Calculated properties

C14H8S6 in P21/c by r2SCAN+D4 → mh* (harmonic average over directions) 2.177 mₑ
AgGaMgTe₃ in Cm by r²SCAN (remark: doubtful) → mh* (harmonic average over directions) 0.604 mₑ
Cl₆PbSr in R-3m by rVV10 (remark: doubtful) → mh* (harmonic average over directions) 0.823 mₑ
9R-BaGeO₃ by r²SCAN → mh* (harmonic average over directions) 1.856 mₑ, Hill shear modulus 75.16 GPa, E_VRH 188.6 GPa, C11 234.9 GPa, C12 80.03 GPa
C₁₀H₁₄O₄Pt in P-1 by HSE06+D3 (remark: doubtful) → mh* (harmonic average over directions) 2.259 mₑ
C₄H₂₀B₄Br₂N₂O₆ in P-1, at 3 GPa by HSE06+D3(BJ) (remark: doubtful) → mh* (harmonic average over directions) 3.362 mₑ
ordered AlP₀.₂Sb₀.₈ in R3m, +0.5% biaxial strain in the (0001) plane by r2SCAN+rVV10 → mh* (harmonic average over directions) 0.227 mₑ
Xe in Im-3m by mTASK (remark: doubtful) → mh* (harmonic average over directions) 2.792 mₑ
ordered Ga₀.₅Al₀.₅N in Cm, -0.75% biaxial strain in the (100) plane by LDA → mh* (harmonic average over directions) 0.625 mₑ
Al₅As₃Se₃ in Pmm2 by PBEsol → mh* (harmonic average over directions) 0.849 mₑ
Ge2Bi2S2Te3 in R3m, -0.8% biaxial strain in the (0001) plane by rev-vdW-DF2 → mh* (harmonic average over directions) 0.403 mₑ, E_strain 0.931 meV atom⁻¹, mean in-plane normal stress in the tension-positive convention -0.624 GPa
AsPSiZn in Cc by LDA → mh* (harmonic average over directions) 0.205 mₑ
CdSnSSe in P63mc by MS0 → mh* (harmonic average over directions) 0.626 mₑ, median photon energy hν for optical transitions 3.859 eV
Be₂BiP₃Si₂ in C2 by SCAN+rVV10 → mh* (harmonic average over directions) 0.310 mₑ
Al₄GaNP₄ in Imm2 by PBEsol → mh* (harmonic average over directions) 0.437 mₑ
CaSn₂Te₃ in P-3m1, -1% biaxial strain in the (0001) plane by r²SCAN → mh* (harmonic average over directions) 0.123 mₑ, E_strain 1.405 meV atom⁻¹, mean in-plane normal stress in the tension-positive convention -0.675 GPa
MoSe₄Te₂W₂ in P3m1, -0.75% biaxial strain in the (0001) plane by r2SCAN+D3(BJ) → mh* (harmonic average over directions) 0.790 mₑ, E_strain 1.755 meV atom⁻¹, mean in-plane normal stress in the tension-positive convention -1.585 GPa
SrZn7O8 in P3m1 by r2SCAN+rVV10 → mh* (harmonic average over directions) 0.785 mₑ
C₃₀H₂₀ in P-1, at 2 GPa by HISS (remark: doubtful) → mh* (harmonic average over directions) 5.045 mₑ
O₂Se in Pmc2₁, +2% biaxial strain in the (010) plane by r2SCAN+D3(BJ) → mh* (harmonic average over directions) 2.283 mₑ, median photon energy hν for optical transitions 7.200 eV, E_strain 2.271 meV atom⁻¹, mean in-plane normal stress in the tension-positive convention 1.534 GPa
C₈H₁₂ in C2/c, at 4 GPa by rVV10 → mh* (harmonic average over directions) 4.312 mₑ
Bi₂Te₃ in P-3m1, -1% biaxial strain in the (0001) plane by mBEEF → mh* (harmonic average over directions) 0.419 mₑ; vs lab value: unstrained Bi2Te3 (R-3m): hole mass = 0.2 m_e (300 K)
Ruddlesden-Popper Ba₂O₄Zr, +1.5% shear strain between [001] and [100] by HSE06 (remark: doubtful) → mh* (harmonic average over directions) 1.480 mₑ
Ag₂As₂BaMgO₈ in P-3 by r²SCAN (remark: doubtful) → mh* (harmonic average over directions) 1.903 mₑ
AtI₃Si in Pmn2₁, at 2 GPa by revTPSS → mh* (harmonic average over directions) 0.800 mₑ
BiO₃Sc in Cc by r²SCAN (remark: doubtful) → mh* (harmonic average over directions) 1.707 mₑ
CS2 in Cmce by r2SCAN-L → mh* (harmonic average over directions) 1.827 mₑ, median photon energy hν for optical transitions 4.188 eV
LuO₆SbSr₂ in C2/m by r²SCAN (remark: doubtful) → mh* (harmonic average over directions) 1.409 mₑ
C6H4BBrO2 in C2/c, -0.75% biaxial strain in the (001) plane by HSE06+D3 (remark: doubtful) → mh* (harmonic average over directions) 2.869 mₑ
CuLa₃S₇Zr in P6₃, +2.4% biaxial strain in the (10-10) plane, other dimensions held by PBEsol → mh* (harmonic average over directions) 1.322 mₑ, E_strain 9.588 meV atom⁻¹, mean in-plane normal stress in the tension-positive convention 2.641 GPa
CaO₂PbS₂Zn₂ in P3m1 by rev-vdW-DF2 → mh* (harmonic average over directions) 0.522 mₑ, Hill shear modulus 31.24 GPa, E_VRH 81.86 GPa, C11 120.3 GPa, C12 54.44 GPa
Ba₂F₁₂HfZr in C222, +1% biaxial strain in the (100) plane by PBEsol (remark: doubtful) → mh* (harmonic average over directions) 1.765 mₑ